DFT results

| Formula | Symmetry | System | Theory | Remark | Surface energy [J/m²] |
|---|---|---|---|---|---|
| PuSb2 | Cmce | (110) surface, 8.6 Å film | optPBE-vdW | doubtful: it includes the strain energy of another functional's geometry | 0.62 |
| Pd4AuCu(110) slab | P4/mmm | 11.7 Å thick layer | r²SCAN+SOC | doubtful: it includes the strain energy of another functional's geometry | 1.67 |